[rev-vdW-DF2] TiH adsorbed on TiN(100) exposing both N and Ti atoms: shortest interfacial Ti–N bond, adsorbate Ti to surface N = 1.87 Å, shortest Ti_ads–Ti_surf distance = 2.77 Å, shortest interfacial H–Ti bond, adsorbate H to surface Ti = 1.94 Å, internal Ti-H bond length of the adsorbate = 1.85 Å